Computed values

With GGA-PBEsol, we obtain for a gamma-cuprous iodide(110) slab (F-43m) (12.6 Å thick film) a surface energy σ of 0.16 J/m2. With r2SCAN+SOC, we obtain for an orthorhombic Sc3Hf4Zr4(001) slab (Immm) (17.4 Å thick film) (remark: doubtful: it includes the strain energy of another functional's geometry) a surface energy σ of 2.03 J/m2. Calculations on a tetragonal Pt4Ni5(100) slab (I4/mmm) (7.8 Å thick film) with SevenNet-0 (machine-learned potential) yield a surface energy σ of 2.04 J/m2. Calculations on a L10 VRh(110) slab (9.5 Å thick film) with HISS (remark: doubtful: it includes the strain energy of another functional's geometry) yield a surface energy σ of 2.65 J/m2. With MACE-MPA-0 (machine-learned potential), we obtain for a monoclinic TiGeO4(100) slab (C2/m) (4.7 Å thick film) a surface energy σ of 1.09 J/m2. Calculations on a tetragonal Ru2CoCuAl4(110) slab (P4mm) (6.3 Å thick film) with HSE (remark: doubtful: it includes the strain energy of another functional's geometry) yield a surface energy σ of 2.01 J/m2. With PET-OMat-S (machine-learned potential), we obtain for the (001) surface of LaSe2 (P21/c) (4.2 Å film) a surface energy σ of 0.39 J/m2. With PET-OMAD-S (machine-learned potential), we obtain for a monoclinic IrCu(100) slab (C2/m) (4.3 Å thick film) a surface energy σ of 1.93 J/m2. Calculations on the (100) surface of Na3CoO2 (P42/mnm) (4.6 Å film) with HSE yield a surface energy σ of 0.47 J/m2. With LDA, we obtain for the (11-20) surface plane of rhombohedral calcium nitride bromide (Ca2NBr) (R-3m) (5.5 Å thick film) (remark: doubtful: it includes the strain energy of another functional's geometry) a surface energy σ of 1.07 J/m2. Calculations on the (100) surface of ZrPd2Au (I4/mmm) (6.0 Å film) with r2SCAN+SOC (remark: doubtful: it includes the strain energy of another functional's geometry) yield a surface energy σ of 1.98 J/m2. Calculations on an orthorhombic Cu3AsSe4(110) slab (Pmn21) (10.1 Å thick film) with GAM (remark: doubtful: it includes the strain energy of another functional's geometry) yield a surface energy σ of 0.19 J/m2. With r²SCAN, we obtain for a monoclinic Pd2Au3In2(100) slab (C2/m) (8.6 Å thick film) a surface energy σ of 1.20 J/m2. Calculations on the (100) surface of Cd5S2Se3 (Imm2) (6.3 Å film) with BEEF-vdW (remark: doubtful: it includes the strain energy of another functional's geometry) yield a surface energy σ of 0.38 J/m2. Calculations on a monoclinic Mg2La8In(001) slab (C2/m) (7.6 Å thick film) with GGA-PBEsol yield a surface energy σ of 0.93 J/m2. With r²SCAN, we obtain for a tetragonal RhPt2Ni2Al5(110) slab (P4/mmm) (4.2 Å thick film) a surface energy σ of 1.64 J/m2. Calculations on the (100) surface of MoIr2 (Pnma) (9.5 Å film) with r²SCAN yield a surface energy σ of 3.14 J/m2. Calculations on a tetragonal Mg6AgAl(100) slab (I4/mmm) (11.2 Å thick film) with SG4 (remark: doubtful: it includes the strain energy of another functional's geometry) yield a surface energy σ of 0.88 J/m2. With OFR2, we obtain for the (010) surface of HgZn2Se3 (Cc) (18.5 Å film) (remark: doubtful: it includes the strain energy of another functional's geometry) a surface energy σ of 0.32 J/m2. With r2SCAN+SOC, we obtain for a hexagonal Sc2HfB6(10-10) slab (P6/mmm) (14.1 Å thick film) (remark: doubtful: it includes the strain energy of another functional's geometry) a surface energy σ of 3.14 J/m2. Calculations on a rhombohedral BaPd2Au(10-10) slab (R-3m) (6.7 Å thick film) with r²SCAN yield a surface energy σ of 1.06 J/m2. Calculations on a monoclinic Y6N5F(010) slab (C2/m) (5.2 Å thick film) with r²SCAN yield a surface energy σ of 2.97 J/m2. With PET-MAD-S 1.6 (machine-learned potential), we obtain for a tetragonal Cs3H2F(100) slab (I4/mmm) (10.8 Å thick film) a surface energy σ of 0.26 J/m2. Calculations on a tetragonal Y3Zn2Ga(110) slab (P4/mmm) (9.9 Å thick film) with GGA-PBEsol yield a surface energy σ of 1.19 J/m2. With r²SCAN, we obtain for a hexagonal Y2Co3Ge(10-10) slab (P63/mmc) (13.4 Å thick film) a surface energy σ of 0.89 J/m2. With r²SCAN, we obtain for a rock-salt thulium arsenide(110) slab (6.1 Å thick film) a surface energy σ of 1.12 J/m2. With GGA-PBEsol, we obtain for a cubic Sc2CrH6(111) slab (Fm-3m) (11.2 Å thick film) a surface energy σ of 1.10 J/m2. With HSE, we obtain for a trigonal KRhSe2(10-10) slab (P-3m1) (9.9 Å thick film) a surface energy σ of 0.49 J/m2. Calculations on an orthorhombic CdHgZn3Se5(100) slab (Imm2) (6.2 Å thick film) with LDA (remark: doubtful: it includes the strain energy of another functional's geometry) yield a surface energy σ of 0.48 J/m2. With HSE, we obtain for the (110) surface of Fr2Se3 (Cmc21) (19.5 Å film) a surface energy σ of 0.10 J/m2. With AM05, we obtain for a tetragonal NaAg2Cl3(100) slab (I4/mmm) (7.8 Å thick film) (remark: doubtful: it includes the strain energy of another functional's geometry) a surface energy σ of 0.32 J/m2. With MEAM (force field), we obtain for the (110) surface of Pt4Cu (I4/m) (8.6 Å film) a surface energy σ of 2.44 J/m2.